First-principles data

H-decorated V_O near the interface between the (100) face of orthorhombic Hf0.5Zr0.5O2 and amorphous SiO2, d_int = 1.9 Å (in a-SiO2, from interface #1) by HISS (remark: one site in one model; a metastable level in HSE06; the same calculation in HSE06 missed its lab check) -> Et − EV (0/-1, o-Hf0.5Zr0.5O2) 3.18 eV
O-vacancy defect near the Hf0.5Zr0.5O2(100) (orthorhombic)/Al2O3 (amorphous) interface, d_int = 0.0 Å (in a-Al2O3, from interface #1) by HISS (remark: one site in one model; one charge is only metastable; the glass itself may hold the carrier; the same calculation in HSE06 missed its lab check) -> Et − EV (-1/-2, o-Hf0.5Zr0.5O2) 6.57 eV